formula	space group	case	theory	remark	result
h-boron nitride	P6_3/mmc, No. 194	Mg–B defect pair (Mg_B–B_N), at the measured lattice, charge 0, spin 1/2, about C1 symmetry, nucleus: N with 3 B at 1.44 to 1.45 Å, 3.15 Å from the atom with the most spin, mean of 2 alike	PBEsol on HSE06 geometries	-	isotropic ¹⁴N hyperfine coupling a 3.10 MHz; axial ¹⁴N hyperfine coupling b (A∥ = a + 2b) 1.16 MHz; quadrupole coupling eQVzz/h of ¹⁴N 0.13 MHz; net spin on the atom (in its Voronoi cell) 0.022 electrons
gallium mononitride	-	Mg–Ca defect pair (Mg_Ga–Ca_Ga), charge 0, spin 1, about C1 symmetry, nucleus: N with 2 Ga at 1.93 Å, 1 Mg at 2.09 Å and 1 Ca at 2.23 Å, with the most spin	DD-PBE0 on HSE06 geometries	-	isotropic ¹⁴N hyperfine coupling a 11.0 MHz; axial ¹⁴N hyperfine coupling b (A∥ = a + 2b) 17.7 MHz; quadrupole coupling eQVzz/h of ¹⁴N 4.56 MHz; net spin on the atom (in its Voronoi cell) 0.761 electrons
aluminium nitride	-	Si–C defect pair (Si_Al–C_N), charge +1, spin 1/2, about Cs symmetry, nucleus: N with 4 Al at 1.88 to 1.91 Å, 3.02 Å from the atom with the most spin, mean of 2 alike	DD-PBE0 on HSE06 geometries	-	isotropic ¹⁴N hyperfine coupling a 4.70 MHz; axial ¹⁴N hyperfine coupling b (A∥ = a + 2b) 2.77 MHz; quadrupole coupling eQVzz/h of ¹⁴N 0.28 MHz; net spin on the atom (in its Voronoi cell) 0.050 electrons
disilicon dinitride oxide	Cmc2_1, No. 36	N–Al defect pair (N_O–Al_Si), charge 0, spin 1, about C1 symmetry, nucleus: N with 1 Si at 1.75 Å and 1 Al at 1.88 Å, part of the defect and with the most spin	PBEsol on HSE06 geometries	-	isotropic ¹⁴N hyperfine coupling a 14.2 MHz; axial ¹⁴N hyperfine coupling b (A∥ = a + 2b) -17.1 MHz; quadrupole coupling eQVzz/h of ¹⁴N -4.05 MHz; net spin on the atom (in its Voronoi cell) 1.435 electrons
beta-Si3N4	P63/m	interstitial Ir, charge 0, spin 1/2, about C1 symmetry, nucleus: N with 3 Si at 1.73 to 1.74 Å, 3.18 Å from the atom with the most spin	r2SCAN on HSE06 geometries	in a test radical the isotropic part was over 25% off the all-electron value	isotropic ¹⁴N hyperfine coupling a 2.30 MHz; axial ¹⁴N hyperfine coupling b (A∥ = a + 2b) 0.69 MHz